Simulation summary

Crystal & Case & Method & Remark & Result \\
\hline
N_O defect in a-In-Ga-O (In/Ga = 1/5) & at an O site originally bonded to Ga at 1.87 Å, Ga at 1.89 Å, In at 2.13 Å & HISS & a learned potential made the glass; not checked against measurements, and a related check on crystals missed; one site in one model & (-1/+1) thermodynamic transition level below the conduction band edge 1.51 eV; (-1/+1) thermodynamic transition level above the valence band edge 2.54 eV \\
amorphous phase of In-Ga-Zn-O with 10:1:1 cation stoichiometry & In atom (neighbours O at 2.04, 2.05, 2.10, 2.24 and 2.32 Å; nearest metal In at 3.06 Å; 2.05 Å from the defect) at an O vacancy (charge +2; the missing O was bonded to 2 In and 1 Ga; nearest metals In at 2.0 Å, In at 2.2 Å, Ga at 2.3 Å, In at 3.6 Å and Zn at 3.8 Å) & LAK on r²SCAN geometries & such values missed their lab check, which had only other elements; a learned potential made the glass; includes a lasting rearrangement of the glass & ¹¹⁵In NQCC (C_Q) -245 MHz; quadrupole asymmetry parameter η 0.63 \\
rutile-phase TiO2 containing 2 Sc in place of Ti and 1 vacant O site per 8 formula units & lowest arrangement found, stress-free, space group Imm2, the ideal rutile cell's axes a ≤ b & GGA-PBEsol & the same calculation in r2SCAN+rVV10 missed its lab check; undoped rutile TiO2 comes out much too soft & frequency of the a-polarised soft phonon 216 cm^-1; soft-mode frequency along the b axis 216 cm^-1; frequency of the soft mode polarized along c 258 cm^-1; fraction of the a-axis ionic permittivity due to the soft mode 0.50; relative contribution of the soft mode to the lattice dielectric constant along b 0.50; soft-mode share of the c-axis lattice permittivity 0.31 \\
aqueous cleavage of the Si-O bond of Si(OH)F2-OSiH3 (a cluster model of SiO2) by water (helped by acetic acid) & 3 further explicit waters, etchant at 1 mol/L, associative path & ωB97M-V/C-PCM//B3LYP-D4 & this method missed its lab check & G_rel of the 3rd intermediate (adduct, T = 25 °C, zero at isolated reactants) 42.4 kJ mol⁻¹; free energy of the product complex with respect to the isolated reactants at 25 °C 27.8 kJ mol⁻¹ \\
SrTiO3 (perovskite, 8 f.u. cell, 4 Sn in place of Ti) & one quasi-random cell, stress-free, space group Cc, pseudocubic axes a ≤ b ≤ c & r²SCAN+rVV10 & not checked against measurements; the cell is polar, so this may be a frozen ferroelectric's response; omits the quantum motion that keeps real SrTiO3 non-polar; includes local shifts around the defects & point-charge polarization with formal ionic charges 6.0 μC/cm² \\
interstitial H near the interface of amorphous Al2O3 on amorphous InGaZn4O7 & 1.2 Å into the amorphous InGaZn4O7 from interface 1, bonded to 1 O at charge +1, bonded to 1 In at charge -1 & HSE06 hybrid DFT & one site in one model; a metastable level; the glass itself may hold the carrier; this method missed its lab check & ε(0/-1) − E_VBM, a-InGaZn4O7 1.70 eV; trap depth below the conduction band of amorphous InGaZn4O7, 0/-1 transition 0.77 eV; ε(0/-1) − E_VBM, a-Al2O3 1.52 eV; trap depth below the conduction band of amorphous Al2O3, 0/-1 transition 3.92 eV \\
gas-phase reaction InMe(OH)2 → InMe(OH) + OH & - & PBE0-D3(BJ) & - & d(In-O) to the leaving ligand in the reactant 1.993 angstrom; Wiberg-Mayer bond order to the leaving group (total) 0.78; relaxed bond stiffness (inverse compliance) of the bond being cleaved 283 N/m; Bader charge of the leaving ligand in the reactant -0.65 e; D_e (frozen fragment geometries) 370 kJ mol⁻¹ \\
p(2×2) asymmetric-dimer reconstruction of clean Ge(100) & surface Ge atom (bonded to 2 Ge, and to O of the adsorbate; 0.8 Å below the adsorbate-free surface's top heavy atom) beside reacted N2O (split into N2 (with no bond to the surface) and O (on Ge)), coverage 0.78 per nm² & PBEsol ΔSCF on r²SCAN+rVV10 geometries & a 3p hole stands in for the 3d one; other products may be lower; less sure, as electrons probably drifted into a level that the hole pulls down & Ge 3d5/2 binding energy (referenced to the vacuum level of the adsorbate-free surface, calibrated to one measured line) 34.42 eV; Ge 3d5/2 relative binding energy (substrate line set to zero) 0.60 eV \\
single Y adatom on a free-standing h-BN monolayer containing a single N vacancy & at the transition state for passing through & r²SCAN+rVV10 & a lower path may be missing & z (mid-plane of the sheet = 0) -0.53 angstrom; net Bader charge of Y 1.91 e; Hirshfeld-partitioned spin magnetization on Y 0.00 μB; net spin magnetization 0 μB; distance of closest approach between Y and N atoms 2.24 angstrom; distance of closest approach between Y and B atoms 2.28 angstrom \\
low-density amorphous structure of InGaZnO4 at 5.24 grams per cubic centimetre & Ga atom (with a share of the trapped electrons; neighbours O at 1.86, 1.89 and 1.91 Å; nearest metal Ga at 2.57 Å; 1.57 Å from the defect) at an O vacancy (charge 0; the missing O was bonded to 2 Ga and 1 Zn; nearest metals Ga at 1.4 Å, Ga at 1.6 Å, Zn at 2.2 Å, Ga at 3.3 Å and In at 3.3 Å) & r2SCAN meta-GGA & not checked against measurements; a learned potential made the glass; with the core hole its sign may differ & initial-state gallium 1s core-electron binding energy minus its mean value in the film without defects 0.10 eV; Ga 1s binding energy shift in the initial-state approximation, relative to the same atom without the defect 0.25 eV \\
RuBr(CO)4 + Br channel of gas-phase RuBr2(CO)4 dissociation & - & ωB97M-V//ωB97X-D3(BJ) & not checked against measurements & dissociation energy at 0 K 2.66 eV \\
amorphous HfO2 on amorphous In3GaZn2O8 & Sn on In's site with added H (charge +2; 4.4 Å into the amorphous In3GaZn2O8 from the interface; nearest its centre are H at 1.4 Å, Sn at 1.4 Å and O at 1.5 Å) in a stack & PBEsol on HSE06 geometries & atoms' shifts narrowly missed their lab check; one small model of the interface & initial-state contribution to the defect-induced In 3d binding-energy shift of an atom 2.7 Å from the defect's center 0.58 eV; initial-state contribution to the defect-induced O 1s binding-energy shift of an atom 3.1 Å from the defect's center 0.63 eV; initial-state contribution to the defect-induced O 1s binding-energy shift of an atom 3.2 Å from the defect's center 0.46 eV; initial-state contribution to the defect-induced Zn 2p binding-energy shift of an atom 3.4 Å from the defect's center 0.49 eV; initial-state contribution to the defect-induced O 1s binding-energy shift of an atom 3.4 Å from the defect's center 0.61 eV; initial-state contribution to the defect-induced Ga 2p binding-energy shift of an atom 3.8 Å from the defect's center 0.62 eV \\
CH3C* → CH2C* + H* on the Al-terminated RuAl(100) surface & - & harmonic transition-state theory on RPBE//rev-vdW-DF2 & - & log10 of the forward rate coefficient in s⁻¹ at 200 °C 5.6; log10 of the forward rate coefficient in s⁻¹ at 300 °C 6.9; log10 of the forward rate coefficient in s⁻¹ at 400 °C 7.8; log10 of the reverse rate constant in s⁻¹ at 300 °C, per site at unit coverages 7.7 \\
Pca2_1 ZrO2 (010) slab in vacuum (6 cation layers) & polar axis c, with 3 H2O taken up on each face per 27 Å² cell & HSE06 on r²SCAN+rVV10 geometries & not checked against measurements & relative energy (references: bulk monoclinic P21/c and free H2O, 0 K) -29.7 meV per cation; E_rel of the parent crystal (reference: bulk monoclinic P21/c) 62.7 meV per cation \\
Y_i in amorphous SiO2 & charge +2, Fermi level at mid-gap, mean over cells' lowest sites & HSE06 on r²SCAN geometries & not checked against measurements; a learned potential made the glass; charge or spin leaves the guest in some cells & dissolution energy with respect to a free Y atom -4.60 eV \\
amorphous In-Ga-Zn oxide (In:Ga:Zn = 1:3:2) & Ga atom (bonded to 4 O at 1.79 to 1.93 Å), defect-free, quenched sample 2 & r²SCAN with semicore states & such values missed their lab check; a learned potential made the glass & ⁷¹Ga quadrupolar coupling constant C_Q -24.0 MHz \\